{"compound": "monoclinic HfO2", "space_group": "P21/c", "system": "Tc on Hf's site, charge +1, spin 1, about C1 symmetry, nucleus: O with 1 Tc at 1.93 Å and 2 Hf at 2.14 to 2.20 Å, 1.93 Å from the atom with the most spin", "method": "hybrid DFT (HSE06)", "¹⁷O A-tensor eigenvalue of smallest magnitude [MHz]": -2.21, "¹⁷O A-tensor eigenvalue of intermediate magnitude [MHz]": 3.40, "¹⁷O HFC principal value Aii (greatest in magnitude) [MHz]": -15.5, "core-polarisation term of the isotropic ¹⁷O HFCC [MHz]": 4.54}
{"compound": "anatase TiO2", "space_group": "No. 141", "system": "vanadium atom occupying a titanium lattice site, charge -1, spin 1, about C2v symmetry, nucleus: O with 2 Ti at 1.88 to 1.95 Å and 1 V at 1.97 Å, 1.97 Å from the atom with the most spin, mean of 2 alike", "method": "hybrid DFT (HSE06)", "¹⁷O A-tensor eigenvalue of smallest magnitude [MHz]": 3.47, "¹⁷O A-tensor eigenvalue of intermediate magnitude [MHz]": 5.13, "¹⁷O HFC principal value Aii (greatest in magnitude) [MHz]": 5.78, "core-polarisation term of the isotropic ¹⁷O HFCC [MHz]": -0.89}
{"compound": "C-type Y2O3", "system": "native oxygen interstitial neighboring a hafnium atom occupying an yttrium lattice site (O_i–Hf_Y), charge 0, spin 1/2, on the Y site with 6 O at a mean 2.28 Å, about C1 symmetry, nucleus: O with 4 Y at 2.23 to 2.32 Å, 2.82 Å from the atom with the most spin", "method": "hybrid DFT (HSE06)", "remark": "this charge is never the stable one", "¹⁷O A-tensor eigenvalue of smallest magnitude [MHz]": -0.86, "¹⁷O A-tensor eigenvalue of intermediate magnitude [MHz]": -0.91, "¹⁷O HFC principal value Aii (greatest in magnitude) [MHz]": -14.2, "core-polarisation term of the isotropic ¹⁷O HFCC [MHz]": 3.59}
{"compound": "monoclinic ZrO2", "space_group": "No. 14", "system": "niobium atom occupying a zirconium lattice site neighboring a chlorine atom occupying an oxygen lattice site (Nb_Zr–Cl_O), charge 0, spin 1, on the O site with 3 Zr at a mean 2.09 Å, about C1 symmetry, nucleus: O with 1 Nb at 2.11 Å and 3 Zr at 2.14 to 2.26 Å, 2.11 Å from the atom with the most spin", "method": "hybrid DFT (HSE06)", "¹⁷O A-tensor eigenvalue of smallest magnitude [MHz]": 0.21, "¹⁷O A-tensor eigenvalue of intermediate magnitude [MHz]": 5.15, "¹⁷O HFC principal value Aii (greatest in magnitude) [MHz]": -5.63, "core-polarisation term of the isotropic ¹⁷O HFCC [MHz]": 2.32}
{"compound": "monoclinic Ga2O3", "system": "tungsten atom occupying a gallium lattice site (W_Ga), charge +1, spin 1, on the Ga site with 6 O at a mean 2.00 Å, about C1 symmetry, nucleus: O with 2 Ga at 1.84 to 1.95 Å and 1 W at 2.04 Å, 2.04 Å from the atom with the most spin", "method": "hybrid DFT (HSE06)", "¹⁷O A-tensor eigenvalue of smallest magnitude [MHz]": -1.05, "¹⁷O A-tensor eigenvalue of intermediate magnitude [MHz]": 5.41, "¹⁷O HFC principal value Aii (greatest in magnitude) [MHz]": -9.36, "core-polarisation term of the isotropic ¹⁷O HFCC [MHz]": 3.40}
{"compound": "hexagonal La2O3", "space_group": "No. 164", "system": "oxygen vacancy defect neighboring a germanium atom occupying a lanthanum lattice site (Vac_O–Ge_La), charge 0, spin 1/2, on the O site with 4 La at a mean 2.39 Å, about Cs symmetry, nucleus: O with 5 La at 2.40 to 2.85 Å, 3.19 Å from the atom with the most spin", "method": "hybrid DFT (HSE06)", "remark": "this charge is never the stable one", "¹⁷O A-tensor eigenvalue of smallest magnitude [MHz]": -11.3, "¹⁷O A-tensor eigenvalue of intermediate magnitude [MHz]": -11.3, "¹⁷O HFC principal value Aii (greatest in magnitude) [MHz]": -21.1, "core-polarisation term of the isotropic ¹⁷O HFCC [MHz]": 2.57}
{"compound": "hafnium zirconium oxide (HfZrO4)", "space_group": "No. 7", "system": "tantalum atom occupying a hafnium lattice site neighboring an aluminum atom occupying a zirconium lattice site (Ta_Hf–Al_Zr), polar orthorhombic phase, Hf and Zr in alternate (001) planes, charge -1, spin 1/2, about C1 symmetry, nucleus: O with 2 Zr at 2.03 to 2.17 Å and 1 Hf at 2.11 Å, 3.58 Å from the atom with the most spin", "method": "hybrid DFT (HSE06)", "¹⁷O A-tensor eigenvalue of smallest magnitude [MHz]": -4.77, "¹⁷O A-tensor eigenvalue of intermediate magnitude [MHz]": -4.84, "¹⁷O HFC principal value Aii (greatest in magnitude) [MHz]": -7.73, "core-polarisation term of the isotropic ¹⁷O HFCC [MHz]": 0.55}
{"compound": "theta-Al2O3", "system": "magnesium atom occupying an aluminum lattice site neighboring a hafnium atom occupying an aluminum lattice site (Mg_Al–Hf_Al), charge +1, spin 1/2, on the Al site with 6 O at a mean 1.93 Å and the Al site with 6 O at a mean 1.93 Å, about C1 symmetry, nucleus: O with 3 Al at 1.77 to 1.87 Å, 2.6 Å from the atom with the most spin", "method": "hybrid DFT (HSE06)", "remark": "HSE06, which gave the structure, may spread the hole too far", "¹⁷O A-tensor eigenvalue of smallest magnitude [MHz]": -0.26, "¹⁷O A-tensor eigenvalue of intermediate magnitude [MHz]": -0.45, "¹⁷O HFC principal value Aii (greatest in magnitude) [MHz]": -37.4, "core-polarisation term of the isotropic ¹⁷O HFCC [MHz]": 9.98}
{"compound": "HfSiO4", "space_group": "I41/amd", "system": "La on Hf's site next to Ti on Hf's site, charge +1, spin 1, about C1 symmetry, nucleus: O with 1 Si at 1.66 Å and 2 Hf at 2.20 to 2.29 Å, 8.21 Å from the atom with the most spin", "method": "hybrid DFT (HSE06)", "¹⁷O A-tensor eigenvalue of smallest magnitude [MHz]": 2.04, "¹⁷O A-tensor eigenvalue of intermediate magnitude [MHz]": 2.77, "¹⁷O HFC principal value Aii (greatest in magnitude) [MHz]": -86.6, "core-polarisation term of the isotropic ¹⁷O HFCC [MHz]": 25.1}
{"compound": "magnesium oxide (MgO)", "system": "sodium atom occupying a magnesium lattice site neighboring a boron atom occupying a magnesium lattice site (Na_Mg–B_Mg), charge -1, spin 1/2, about Cs symmetry, nucleus: O with 1 B at 1.57 Å and 5 Mg at 2.08 to 2.32 Å, 1.57 Å from the atom with the most spin", "method": "hybrid DFT (HSE06)", "¹⁷O A-tensor eigenvalue of smallest magnitude [MHz]": -61.8, "¹⁷O A-tensor eigenvalue of intermediate magnitude [MHz]": -61.9, "¹⁷O HFC principal value Aii (greatest in magnitude) [MHz]": -78.4, "core-polarisation term of the isotropic ¹⁷O HFCC [MHz]": 2.37}
{"compound": "alpha-quartz SiO2", "system": "zirconium atom occupying a silicon lattice site neighboring a fluorine atom occupying an oxygen lattice site (Zr_Si–F_O), charge 0, spin 1/2, about C1 symmetry, nucleus: O with 2 Si at 1.62 Å, 3.32 Å from the atom with the most spin", "method": "hybrid DFT (HSE06)", "remark": "this charge is never the stable one", "¹⁷O A-tensor eigenvalue of smallest magnitude [MHz]": -9.04, "¹⁷O A-tensor eigenvalue of intermediate magnitude [MHz]": -9.10, "¹⁷O HFC principal value Aii (greatest in magnitude) [MHz]": -12.3, "core-polarisation term of the isotropic ¹⁷O HFCC [MHz]": 0.47}